Simulation summary

Hf2Pt2AlSb (I-42d), (110) surface plane, 8.8 Å thick film; HLE16; workfunction: 4.30 eV
Ce2O2S (P-3m1), (10-11) surface, 12.1 Å film; DFT (PBEsol); net magnetization: 0.40 Bohr magnetons per atom
ordered In0.5Ga0.5Te (P-3m1), nanosheet, 3 layers thick; r2SCAN+D3(BJ) (remark: doubtful); IP: 5.12 eV
NiAg4Al5 (Pm); r2SCAN meta-GGA; electronic DOS in a window of about ±0.4 eV centered on the Fermi energy: 0.263 states/eV per atom
Rb2RuCl5Br (I4mm); DFT (PBEsol); isotropic aggregate V_S: 1.397 km s⁻¹; θ_D from elastic constants: 154.4 K
IrRhCuSi (F-43m), Mn dopant on a Cu site, 1 of 8 replaced; DFT-LDA; electronic DOS in a window of about ±0.4 eV centered on the Fermi energy: 0.411 states/eV per atom; spin polarization ratio near the Fermi energy: 8.40 %; net μ_spin per cell: 4.263 μB; maximum atom-resolved spin moment: 3.334 μB
Ba2SnBiO6 (Fm-3m), neutral Sn vacancy, 40-atom cell, μ_i = μ_i(pure element); HSE06 hybrid DFT (remark: doubtful: it includes the strain energy of another functional's geometry); formation energy E_f: 4.60 eV
ZnCd5SnO8 (Immm); AM05; theoretical band gap E_g: 0.00 eV
Pt8Bi (C2/m); OFR2; theoretical band gap E_g: 0.00 eV
ScRhAs (Pnma), (001) surface, 7.5 Å film; r2SCAN meta-GGA; workfunction: 3.43 eV
Ga2BN3 (Imm2); sX-LDA; theoretical maximum bandgap in the neighbourhood of the Fermi energy: 3.728 eV; theoretical occupied-unoccupied gap: 3.728 eV
Zn2Cd2STe3 (Cmm2); DFT-LDA (remark: doubtful: it includes the strain energy of another functional's geometry); ΔE_f: -0.41 eV per atom
Ni2AuCuSn4 (P-3m1), (10-10) surface plane, 10.5 Å thick film; r2SCAN meta-GGA; E_surf: 1.01 J/m2
TiMnO4 (P2/c); SevenNet-0 (machine-learned potential) (remark: not the ground state; without LO-TO splitting); top zone-centre optical mode: 638 cm^-1
Mg2MnPd3 (P-3m1), (10-10) surface plane, 11.4 Å thick film; HSE06 hybrid DFT (remark: not the ground state); workfunction: 3.88 eV
LiZrCoGe (F-43m), neutral Co-on-Li antisite defect, 32-atom supercell; GW (G₀W₀@r2SCAN); theoretical maximum bandgap in the neighbourhood of the Fermi energy: 0.796 eV; theoretical occupied-unoccupied gap: 0.796 eV